With r2SCAN+rVV10, we obtain for MnW7Se16 [P-6m2] a density of 8.69 g/cm³, a cohesive energy of 4.95 eV/atom and a states at Fermi level of 0.135 per eV per atom.